First-principles data

Within PBE, a sheet of BiSb3Te6 is found to have a mixing energy relative to isostructural Sb2Te3 and Bi2Te3 sheets of 3.246 meV per atom.